Simulation summary

At the DD-PBE0 on HSE06 geometries level, a pair made of Ti on the Hf site and Sc on the Hf site (Ti_Hf–Sc_Hf) in hafnium oxide [Pca2_1] (charge 0, spin 1/2, about C1 symmetry, nucleus: Sc with 7 O at 2.05 to 2.38 Å, part of the defect, 2.38 Å from the atom with the most spin) (remark: not checked against measurements; a lower, rearranged state exists; the electron may be partly the host's own) shows a quadrupole coupling eQVzz/h of ⁴⁵Sc of -25.1 MHz.